Computed values

At the MS-PBEl level, the (100) face of tetragonal Na4OI2 (#139) (d_slab = 6.9 Å) shows a conduction band minimum below the vacuum level of 1.9 eV.

At the HSE06 level, the (001) face of tetragonal Rb2SrSnTe4 (#121) (d_slab = 19.9 Å) shows a conduction band minimum below the vacuum level of 3.9 eV.

At the r2SCAN level, the (100) face of orthorhombic CsRbPdS2 (#44) (d_slab = 11.0 Å) shows a conduction band minimum below the vacuum level of 1.9 eV.

According to r2SCAN, the (11-20) face of rhombohedral cesium hexafluoroiodate(V) (#148) (d_slab = 12.2 Å) has a conduction band minimum below the vacuum level of 3.3 eV.

According to r2SCAN+rVV10, the (001) face of orthorhombic BaMgS2 (#62) (d_slab = 6.9 Å) has a conduction band minimum below the vacuum level of 3.4 eV.

According to SCAN+rVV10, the (11-20) surface of Ga4AlN2P3 (R3m) (5.4 Å film) has a conduction band minimum below the vacuum level of 4.5 eV.

According to r2SCAN, the (100) surface of zircon-type LuVO4 (I41/amd) (7.0 Å film) has a conduction band minimum below the vacuum level of 4.3 eV.

At the PBEsol level, the (11-20) face of trigonal HgZn3S4 (#156) (d_slab = 3.9 Å) shows a conduction band minimum below the vacuum level of 3.7 eV.

At the r2SCAN+D4 level, the (100) surface of Sr2CuGaO3S (P4/nmm) (7.7 Å film) shows a conduction band minimum below the vacuum level of 3.0 eV.

According to HSE06, the (001) face of monoclinic Sr2CuP2O8 (#12) (d_slab = 18.8 Å) (remark: not the ground state) has a conduction band minimum below the vacuum level of 3.5 eV.

At the PBEsol level, the (001) face of ullmannite-type IrBiTe (d_slab = 13.0 Å) shows a conduction band minimum below the vacuum level of 4.4 eV.

According to rMS-RPBEl, a nanosheet of rhombohedral Mg2SeI2 (#166) (1-layer-thick film) has a conduction band minimum below the vacuum level of 3.0 eV.